Simulation summary

Formula & Space group & Functional & Net moment [μB/atom] \\
\hline
CsAcCl$_4$ & #123 & DFT (PBE) & 0.00 \\
KSi2N3 & C2/c & DFT (r2SCAN) & 0.00 \\
Rb$_2$PtH$_4$ & #136 & DFT (r2SCAN) & 0.00 \\
LaPt$_4$Si$_2$ & #136 & DFT (r2SCAN) & 0.00 \\
CaLaAsTe & #11 & DFT (PBE) & 0.00 \\
NaCaSbO$_4$ & #10 & DFT (r2SCAN) & 0.00 \\
Au₃IrI₆ & R3̄ & r²SCAN+D4 & 0.00 \\
CoIBr & #9 & r²SCAN+U+rVV10 & 0.00 \\